Simulation summary

Formula  Space group  System  Theory  Remark  Result
amorphous In-Ga-Zn oxide (In:Ga:Zn = 2:3:1)  -  O atom (bonded to 1 In and 2 Ga at 1.86 to 2.10 Å), defect-free, quenched sample 4  LAK on r2SCAN geometries  such values missed their lab check; a learned potential made the glass  quadrupole coupling C_Q of ¹⁷O 4.92 MHz
GaN (gallium nitride)  -  nitrogen self-interstitial neighboring the nitrogen self-interstitial, charge +1, C1 symmetry, atom: one of the defect's two N, with 2 N and 1 Ga as neighbours  r2SCAN meta-GGA  -  on-site force constant (stiffest axis, with all other atoms held) 56.3 eV/Å²; on-site force constant (middle axis, with all other atoms held) 38.2 eV/Å²; on-site force constant (softest axis, with all other atoms held) 5.75 eV/Å²
Sn on Ni's site in amorphous Ni50Ta50  -  mean over sites  RPBE on r2SCAN geometries  not checked against measurements; a learned potential made the glass; only 2 sites gave a value  substitution energy (against bulk Sn and bulk Ni) 1.12 eV
hydroxylated wurtzite ZnO(0001), with 5.6 bridging OH per nm²  -  P atom (bonded to 3 H, and to Zn of the surface) of intact adsorbed PH3, coverage 0.92 per nm²  r2SCAN+rVV10  the slab has an unscreened polarization field; a bond of the surface opens  shortest bond length P-H 1.41 Å; longest bond length P-H 1.43 Å; bond length P-Zn (to the surface) 2.44 Å; height above the adsorbate-free surface's top heavy atom 1.1 Å
GaAs (gallium arsenide)  -  beryllium incorporated on the gallium sublattice neighboring an arsenic vacancy, m = 1 μB (q = +1) and 0 μB (q = 0), metastable geometry for q = +1 and 0  DD-r2SCAN  one charge is never the lowest (negative U); one vibration describes it poorly; from an extrapolated curve; such values missed their lab check  Huang Rhys factor (charge +1, from the geometry of charge 0) 71
polar Pca2_1 Hf₀.₅Zr₀.₅O₂(001) slab between the (110) faces of two tungsten electrodes shorted together  -  8 cation planes thick, ordered alloy, bcc W strained to fit the film, abrupt single-domain model, polarization counted from cubic fluorite, with 1/2 O added and 1/2 H added for each outermost cation at its top interface, polarized toward the top interface  RPBE on r2SCAN+rVV10 geometries  not checked against measurements  shift of the top interface's electron barrier from the stoichiometric interface's -0.32 eV
TaN (tantalum nitride)  P6̄2m, no. 189  phosphorus in an interstitial position, kick-out configuration with P on the N site, in equilibrium with 1 bar P2, provided no compound precipitates  r2SCAN+rVV10 on rescaled r2SCAN geometries  not checked against measurements; the small cell strains the interstitial, raising its energy  log10 of the solubility in P atoms per host atom (100 °C) -55.6; log10 of the solubility in P atoms per host atom (400 °C) -33.0; log10 of the solubility in P atoms per host atom (800 °C) -22.4
alpha-aluminum oxide  -  carbon incorporated on the aluminum sublattice neighboring germanium incorporated on the aluminum sublattice, charge -1, spin 1/2, about C3 symmetry, nucleus: Al with 6 O at 1.84 to 2.00 Å, 4.4 Å from the atom with the most spin, mean of 3 alike  DD-PBE0 on HSE06 geometries  this charge is never the stable one  quadrupole coupling eQVzz/h of ²⁷Al 3.28 MHz; net spin on the atom (in its Voronoi cell) 0.002 electrons
the second transition state in the aqueous cleavage of the Si-N bond of Si(NHSiH3)2F-NHSiH3 (a cluster model of silicon nitride) by water (helped by H3PO4)  -  3 further explicit waters, etchant at 1 mol/L, associative path; at this point: H transfer  ωB97M-V/SMD//B3LYP-D4  -  Si-N Wiberg bond order (bond to the leaving group) 0.63; intrinsic atomic orbital charge on the central Si 1.77 e; intrinsic atomic orbital charge on the leaving N -1.09 e
bare Ge(100), with buckled dimers (p(2×2))  -  surface Ge atom (bonded to 3 Ge, and to N of the adsorbate; 0.5 Å below the adsorbate-free surface's top heavy atom) beside the adsorbed product of the step ZrCp(NMe2)3 → Zr(C5H5)(NMe2)2* + NMe2*, coverage 0.78 per nm²  r2SCAN+rVV10  the product may have lower forms  shortest bond length Ge-Ge 2.49 Å; longest bond length Ge-Ge 2.56 Å; bond length Ge-N (to the adsorbate) 2.01 Å
Q³ α-cristobalite SiO₂(101) surface (4.9 SiOH nm⁻²)  -  band of the umbrella of CH3 bonded to C (6 modes per cell) at the reacting site after the step O-H* + Hf(OiPr)4 → O-Hf(OiPr)3* + iPrOH, cell area 1.6 nm²  r2SCAN+rVV10  such values missed their lab check in r2SCAN+rVV10; the product may have lower forms  harmonic wavenumber (intensity-weighted mean) 1387 cm-1
polar o-ZrO₂ co-doped on the cation sublattice with Sc (6.25%) and W (3.12%)  -  fully relaxed (zero stress), one Zr₂₉Sc₂WO₆₄ SQS realization, single ferroelectric domain, Voigt axes 1 ∥ long lattice vector and 3 ∥ P counted from fluorite  DFT (PBEsol)  not checked against measurements  elastic constant C44 80 GPa; elastic constant C55 80 GPa; elastic constant C66 116 GPa
gaseous Co(SiCl3)(CO)2  -  name: dicarbonyl(trichlorosilyl)cobalt  binary-encounter-Bethe (BEB) theory on G0W0 levels//ωB97X-D3(BJ)  not checked against measurements; a ground state's spin is unsure  electron-impact ionization rate coefficient (Maxwellian electrons, kT = 2 eV) 6e-16 m³/s; electron-impact ionization rate coefficient (Maxwellian electrons, kT = 3 eV) 4.6e-15 m³/s; electron-impact ionization rate coefficient (Maxwellian electrons, kT = 5 eV) 2.9e-14 m³/s; electron-impact ionization rate coefficient (Maxwellian electrons, kT = 10 eV) 1.5e-13 m³/s
the aqueous cleavage of the Sn-O bond of Sn(OH)3-OSi(OH)3 (a cluster model of a silicate of Sn) by F⁻  -  3 further explicit waters, etchant at 1 mol/L, a path on which the metal first binds the new group  ωB97M-V/SMD//B3LYP-D4  this method missed its lab check; the metal has fewer neighbors than in many solids, so may react far more easily than its film; the metal may hold too few waters; ωB97M-V's barriers on metals are below measured ones; forms with a further bridge, which can be much lower, were left out  Gibbs energy barrier at 25 °C (largest rise from the reactants or any minimum reached first) 42.9 kJ/mol; log10 of the Eyring rate per bond in s⁻¹ (25 °C, 1 mol/L of etchant) 5.3
Si-doped layered hexagonal Al₀.₇₅Sc₀.₂₅N with charge-compensating cation vacancies (Si on 6.25%, vacancies on 2.08% of cation sites), layers held flat  -  epitaxially strained to the (0001) plane of the wurtzite phase at 0% biaxial strain, single Al₃₂Sc₁₂Si₃N₄₈ SQS  r2SCAN+rVV10  not checked against measurements  lattice constant a 3.212 Å; lattice constant c 4.497 Å
Si(SiH₃)₂(OH)-H + H₂O₂ + HF reaction in water oxidizing the Si-H bond (silicon cluster model)  -  1 mol dm⁻³ preassociated etchant, 3 further water molecules treated explicitly, oxidation in more than one elementary step  ωB97M-V/C-PCM//B3LYP-D4  this method missed its lab check  Gibbs energy barrier at 25 °C (largest rise from the reactants or any minimum reached first) 121.1 kJ/mol; log10 of the Eyring rate per bond in s⁻¹ (25 °C, 1 mol/L of preassociated etchant) -8.4